trigonal Ga2InTeSe2 (#156), +2.4% biaxial strain in the (0001) plane
functional: r2SCAN+D3(BJ)
lattice parameter along the a axis: 4.049 Å
length of lattice vector c: 24.48 Å
mass density: 5.160 g cm⁻³
mean NN distance: 2.581 Å
d_min(Te–first shell): 2.655 Å
distance from Te to its farthest first-shell neighbor: 2.659 Å

Ni5Al (Cmmm), -3% uniaxial strain along [001]
functional: r²SCAN
lattice parameter along the a axis: 3.565 Å
b-axis lattice constant: 10.64 Å
length of lattice vector c: 3.399 Å
mass density: 8.258 g cm⁻³
mean NN distance: 2.442 Å
d_min(Ni–first shell): 2.433 Å